DFT results

compound	symmetry	case	theory	remark	result
DyPtIn	P6̄2m	-	r²SCAN	-	crystal density 12.17 g/cm^3; energy above the convex hull of competing phases -69 meV per atom; DOS at the Fermi level 0.80 per eV per atom
Mg2In2S5	P-3m1	-	HSE	-	magnetic moment per atom 0.0 μ_B/atom
indium germanate (In₂Ge₂O₇)	Fd3̄m	-	HSE	-	N_v*K* (electrons, HSE06) 1; m_e* (HSE06, lightest direction) 0.24 m₀; effective mass m* of electrons along the axis of largest mass from the HSE06 hybrid functional 0.24 m₀; assured electron complexity factor (HSE06) 1; assured electron density-of-states effective mass (HSE06) 0.24 m₀; smallest HSE06 direct gap between the first and second conduction bands near the band edge (up to 5 eV) 3.37 eV
InGaO₂	R3̄m	point defect V_O (q = 0), at the O-rich extreme	r²SCAN	-	E_f 4.5 eV
Nb2Ga5	P4/mbm	-	r²SCAN	-	formation energy -0.3 eV atom⁻¹
Ta₃W	Immm	-	r²SCAN	-	B_0 227 GPa
LaNi₂SnSb	P4/nmm	-	r²SCAN	-	magnetic moment per atom 0.0 μ_B/atom
LaIn₃S₆	P2₁/m	-	HSE	-	magnetic moment per atom 0.0 μ_B/atom
V₃AsN	Cmcm	-	r²SCAN	-	formation energy -0.9 eV atom⁻¹
CaMn(C3H2O4)2·4H2O	C2/c	-	r²SCAN+U+rVV10	-	formation energy -1.2 eV atom⁻¹
MnFe8	R-3	-	r²SCAN	-	mean energy for a set of vacant lattice sites 1.70 eV
CdGaSbTe	R3m	-	a search for surface states (r²SCAN)	may differ on a face or cut of like energy; a narrow gap among heavy atoms, without spin-orbit coupling	calculated in-gap extent of unoccupied surface states below the bulk CBM 0.00 eV; calculated extent of occupied surface states into the band gap 0.00 eV; calculated total extent of surface states into the band gap 0.00 eV
niobium iron antimonide (NbFeSb)	F4̄3m	-	r²SCANh	-	magnetic moment per atom 0.0 μ_B/atom
Li₂TiN₂	P3̄m1	-	HSE	-	calculated electronic band gap 1.9 eV
HfIn₃₁Sn₁₆S₁₆	P2	-	r²SCAN+rVV10	the magnetic order is undecided	magnetic moment per atom 0.0 μ_B/atom
TiNiZn₂	Fm3̄m	-	r²SCAN	-	formation energy -0.2 eV atom⁻¹
GdNi2Ge2	I4/mmm	-	r²SCAN	-	formation energy -0.7 eV atom⁻¹
Mg₃₆FeIr₁₇	P4/mmm	non-spin-polarized	r²SCAN	-	crystal density 7.83 g/cm^3; E_coh 3.77 eV atom⁻¹; DOS at the Fermi level 0.33 per eV per atom
Ba₂CoZr₃F₂₀	P1	-	PBE0	-	volume 15 Å³/atom
Al₃TiN₄	Pm3̄m	-	GGA-PBEsol	-	shear modulus G 201 GPa; elastic modulus 483 GPa
Sc32CuSb31	Im-3m	-	r²SCAN	-	volume 24 Å³/atom
Hf₂MoC₃	P3̄m1	point defect Hᵢ	r²SCAN	in a cell of 18 atoms	H binding energy (one added atom) -0.73 eV; ΔV on adding one H atom 6.0 Å3
La₄Ru₂Cl	R3̄m	-	r²SCAN+rVV10	-	volume 29 Å³/atom
Hg₄CdTe₅	P3m1	-	r²SCAN+rVV10	-	formation energy -0.2 eV atom⁻¹